Simulation summary

1. rutile TiO2 in P42/mnm, Mo on Ti's site, charge +1, spin 1/2, about Cs symmetry: PBEsol on HSE06 geometries (remark: its structure isn't quite that of the measured centre) spin population summed over all Mo atoms 0.61 electrons, spin population summed over all O atoms 0.14 electrons, spin population summed over all Ti atoms 0.24 electrons